DFT results

orthorhombic W7Mo5 [Cmmm], (120) surface by r²SCAN => E_surf 3.6 J m-2
tetragonal MnFeGa2 [P4/mmm], (111) surface by BEEF-vdW, on RPBE's structures => E_ads(O) from BEEF-vdW -0.27 eV, E_ads(N) from BEEF-vdW 0.23 eV, difference in adsorption energies ΔE_ads(N) − ΔE_ads(O) at the BEEF-vdW level 0.49 eV
rhombohedral BiSb3Te6 [R-3m] by r2SCAN+rVV10 => ΔEf -0.2 eV per atom
hexagonal TaBeB [P6_3/mmc] by r²SCAN => mass per unit volume 11.26 g/cm^3, formation energy with respect to competing phases 18 meV/atom, atomization energy per atom 6.69 eV per atom, electronic DOS g(EF) 0.08 per eV per atom